| formula | symmetry | theory | B0 [GPa] |
|---|---|---|---|
| Fe4Ni15Ge | P4/mmm | r2SCAN | 210 |
| Pd5P | C2/m | r2SCAN | 150 |